Computed values

DFT (LDA) gives wurtzite AlN with Zn on 8.33% of the cation sites and Si on 8.33% of the cation sites (stress-free, one quasi-random Al40Zn4Si4N48 cell) a static dielectric constant perpendicular to c at fixed strain of 8.45 and a static dielectric constant along c at fixed strain of 9.94.
DFT (r2SCAN) predicts that wurtzite AlN with B on 25% of the cation sites, with the dopants filling whole columns along c (stress-free, Al36B12N48 cell) has a static dielectric constant perpendicular to c at fixed strain of 8.93 and a static dielectric constant along c at fixed strain of 9.91.
DFT (LDA) predicts that wurtzite GaN with Zn on 25% of the cation sites and Hf on 25% of the cation sites (stress-free, one quasi-random Ga24Zn12Hf12N48 cell) (remark: not checked against measurements) has a static dielectric constant perpendicular to c at fixed strain of 11.54 and a static dielectric constant along c at fixed strain of 16.89.
DFT (LDA) gives Zn-Zr co-doped wurtzite AlN with 16.7% Zn and 16.7% Zr on the cation sites ((0001) film at +3% biaxial strain, one quasi-random Al32Zn8Zr8N48 cell) (remark: not checked against measurements) a static dielectric constant perpendicular to c at fixed strain of 11.00 and a static dielectric constant along c at fixed strain of 16.68.
DFT (r2SCAN) gives Ca-Hf co-doped wurtzite AlN with 8.33% Ca and 8.33% Hf on the cation sites (stress-free, one quasi-random Al40Ca4Hf4N48 cell) a static dielectric constant perpendicular to c at fixed strain of 8.74 and a static dielectric constant along c at fixed strain of 10.98.
DFT (r2SCAN) predicts that Mg-Hf co-doped wurtzite AlN with 8.33% Mg and 8.33% Hf on the cation sites ((0001) film at +2% biaxial strain, one quasi-random Al40Mg4Hf4N48 cell) (remark: not checked against measurements) has a static dielectric constant perpendicular to c at fixed strain of 8.69 and a static dielectric constant along c at fixed strain of 11.52.
r2SCAN+rVV10 predicts that wurtzite-structure ZnO with 33.3% of its cation sites occupied by Sr (stress-free, one quasi-random Zn32Sr16O48 cell) (remark: not checked against measurements; linear only in small fields) has a static dielectric constant perpendicular to c at fixed strain of 10.72 and a static dielectric constant along c at fixed strain of 15.00.
hybrid DFT (HSE06) gives Mg-V co-doped wurtzite AlN with 33.3% Mg and 16.7% V on the cation sites (stress-free, one quasi-random Al24Mg16V8N48 cell) a static dielectric constant perpendicular to c at fixed strain of 10.73 and a static dielectric constant along c at fixed strain of 13.23.
DFT-PBEsol gives wurtzite Zn0.67Mg0.33O with Na on 4.17% of the cation sites and compensating vacancies on 2.08% of the O sites (stress-free, one quasi-random Zn30Mg16Na2O47 cell) (remark: not checked against measurements) a static dielectric constant perpendicular to c at fixed strain of 7.80 and a static dielectric constant along c at fixed strain of 9.17.
DFT-PBEsol predicts that w-Al0.67Sc0.33N with 4.17% P on the anion sublattice (stress-free, one quasi-random Al32Sc16P2N46 cell) has a static dielectric constant perpendicular to c at fixed strain of 10.49 and a static dielectric constant along c at fixed strain of 13.84.
DFT-PBEsol gives wurtzite-structure AlN with 41.7% of its cation sites occupied by Sc ((0001) film at +1% biaxial strain, one quasi-random Al28Sc20N48 cell) (remark: not checked against measurements) a static dielectric constant perpendicular to c at fixed strain of 10.48 and a static dielectric constant along c at fixed strain of 17.42.
DFT (LDA) gives w-Al0.75Sc0.25N with 8.33% As on the anion sublattice (stress-free, one quasi-random Al36Sc12N44As4 cell) a static dielectric constant perpendicular to c at fixed strain of 11.06 and a static dielectric constant along c at fixed strain of 16.13.
r2SCAN+rVV10 gives wurtzite-structure GaN with 41.7% of its cation sites occupied by Sc ((0001) film at -1% biaxial strain, one quasi-random Ga28Sc20N48 cell) (remark: not checked against measurements) a static dielectric constant perpendicular to c at fixed strain of 10.70 and a static dielectric constant along c at fixed strain of 13.05.
DFT-PBEsol gives w-ZnO with 4.17% Se on the anion sublattice (stress-free, Zn48O46Se2 cell) (remark: not checked against measurements) a static dielectric constant perpendicular to c at fixed strain of 10.41 and a static dielectric constant along c at fixed strain of 11.52.
DFT (r2SCAN) gives Mg-Zr co-doped wurtzite AlN with 16.7% Mg and 16.7% Zr on the cation sites ((0001) film at +2% biaxial strain, one quasi-random Al32Mg8Zr8N48 cell) (remark: not checked against measurements) a static dielectric constant perpendicular to c at fixed strain of 9.76 and a static dielectric constant along c at fixed strain of 14.21.
DFT-PBEsol predicts that Ca-Ti co-doped wurtzite GaN with 8.33% Ca and 8.33% Ti on the cation sites ((0001) film at +2% biaxial strain, one quasi-random Ga40Ca4Ti4N48 cell) (remark: not checked against measurements) has a static dielectric constant perpendicular to c at fixed strain of 12.08 and a static dielectric constant along c at fixed strain of 14.30.
DFT-PBEsol predicts that Mg-Hf co-doped wurtzite Al0.67Sc0.33N with 4.17% Mg and 4.17% Hf on the cation sites (stress-free, one quasi-random Al28Sc16Hf2Mg2N48 cell) has a static dielectric constant perpendicular to c at fixed strain of 10.17 and a static dielectric constant along c at fixed strain of 14.81.
DFT-PBEsol predicts that wurtzite-structure GaN with 4.17% of its cation sites occupied by Er (stress-free, one quasi-random Ga46Er2N48 cell) (remark: not checked against measurements) has a static dielectric constant perpendicular to c at fixed strain of 10.34 and a static dielectric constant along c at fixed strain of 11.51.
r2SCAN+rVV10 predicts that wurtzite-structure GaN with 16.7% of its cation sites occupied by Y ((0001) film at +3% biaxial strain, one quasi-random Ga40Y8N48 cell) (remark: not checked against measurements) has a static dielectric constant perpendicular to c at fixed strain of 11.62 and a static dielectric constant along c at fixed strain of 13.66.
DFT (r2SCAN) predicts that Be-Si co-doped wurtzite AlN with 25% Be and 25% Si on the cation sites (stress-free, one quasi-random Al24Be12Si12N48 cell) has a static dielectric constant perpendicular to c at fixed strain of 8.97 and a static dielectric constant along c at fixed strain of 10.08.
hybrid DFT (HSE06) predicts that Sc-doped wurtzite AlN (25% of cations replaced), dopants in full columns along [0001] (stress-free, Al36Sc12N48 cell) has a static dielectric constant perpendicular to c at fixed strain of 8.94 and a static dielectric constant along c at fixed strain of 11.67.
hybrid DFT (HSE06) gives Mg-Ge co-doped wurtzite GaN with 25% Mg and 25% Ge on the cation sites (stress-free, one quasi-random Ga24Mg12Ge12N48 cell) (remark: not checked against measurements) a static dielectric constant perpendicular to c at fixed strain of 9.33 and a static dielectric constant along c at fixed strain of 10.23.
DFT (r2SCAN) gives Mg-Hf co-doped wurtzite Al0.75Sc0.25N with 2.08% Mg and 2.08% Hf on the cation sites (stress-free, one quasi-random Al34Sc12HfMgN48 cell) a static dielectric constant perpendicular to c at fixed strain of 9.21 and a static dielectric constant along c at fixed strain of 12.24.
hybrid DFT (HSE06) predicts that wurtzite-structure ZnO with 8.33% of its cation sites occupied by Ca (stress-free, one quasi-random Zn44Ca4O48 cell) (remark: not checked against measurements) has a static dielectric constant perpendicular to c at fixed strain of 8.08 and a static dielectric constant along c at fixed strain of 9.26.
r2SCAN+rVV10 gives B-Lu co-doped wurtzite AlN with 16.7% B and 16.7% Lu on the cation sites (stress-free, one quasi-random Al32B8Lu8N48 cell) a static dielectric constant perpendicular to c at fixed strain of 10.09 and a static dielectric constant along c at fixed strain of 13.23.
DFT (LDA) predicts that Li-Si co-doped wurtzite AlN with 12.5% Li and 25% Si on the cation sites (stress-free, one quasi-random Al30Si12Li6N48 cell) has a static dielectric constant perpendicular to c at fixed strain of 8.57 and a static dielectric constant along c at fixed strain of 10.28.
DFT (LDA) predicts that wurtzite-structure Ga0.75Sc0.25N with 16.7% of its cation sites occupied by Al (stress-free, one quasi-random Ga28Sc12Al8N48 cell) (remark: not checked against measurements) has a static dielectric constant perpendicular to c at fixed strain of 10.38 and a static dielectric constant along c at fixed strain of 12.77.
hybrid DFT (HSE06) predicts that Mg-Ti co-doped wurtzite GaN with 12.5% Mg and 12.5% Ti on the cation sites (stress-free, one quasi-random Ga36Mg6Ti6N48 cell) (remark: not checked against measurements) has a static dielectric constant perpendicular to c at fixed strain of 10.26 and a static dielectric constant along c at fixed strain of 11.98.
r2SCAN+rVV10 predicts that wurtzite-structure Zn0.67Mg0.33O with 8.33% of its cation sites occupied by Sr (stress-free, one quasi-random Zn28Mg16Sr4O48 cell) (remark: not checked against measurements) has a static dielectric constant perpendicular to c at fixed strain of 7.60 and a static dielectric constant along c at fixed strain of 8.82.
DFT (LDA) gives wurtzite-structure GaN with 8.33% of its cation sites occupied by B ((0001) film at 0% biaxial strain, one quasi-random Ga44B4N48 cell) (remark: not checked against measurements) a static dielectric constant perpendicular to c at fixed strain of 9.83 and a static dielectric constant along c at fixed strain of 10.93.
DFT-PBEsol predicts that wurtzite AlN with Y on 8.33% of the cation sites ((0001) film at 0% biaxial strain, one quasi-random Al44Y4N48 cell) (remark: not checked against measurements) has a static dielectric constant perpendicular to c at fixed strain of 8.97 and a static dielectric constant along c at fixed strain of 10.96.
DFT (r2SCAN) gives wurtzite AlN with Sr on 12.5% of the cation sites and Zr on 12.5% of the cation sites (stress-free, one quasi-random Al36Sr6Zr6N48 cell) a static dielectric constant perpendicular to c at fixed strain of 10.37 and a static dielectric constant along c at fixed strain of 12.35.